Compound & Symmetry & System & Method & Remark & Result \\
\hline
rhombohedral Ga$_{7}$Te$_{10}$ & R32, rhombohedral & -1.2% axial strain in the [1$\bar{1}$00] direction & MACE-MPA-0 (machine-learned potential) & - & energy relative to the unstrained structure 0.471 meV/atom; tension-positive uniaxial stress -0.376 GPa \\
trigonal Sn$_{2}$GePb & P3m1, trigonal & -1% axial strain in the [0001] direction & GGA-PBEsol & doubtful & energy relative to the unstrained structure 0.874 meV/atom \\
zinc-blende CdTe & F-43m & +1.6% uniaxial strain along [001] & PW91 & - & energy relative to the unstrained structure 0.675 meV/atom; tension-positive uniaxial stress 0.384 GPa \\
delafossite copper aluminum oxide & R$\bar{3}$m, rhombohedral & under biaxial strain of +1.6% in the (0001) plane, other dimensions fixed & GGA-PBEsol & - & energy relative to the unstrained structure 5.358 meV/atom; avg. in-plane stress (+ = tension) 5.620 GPa \\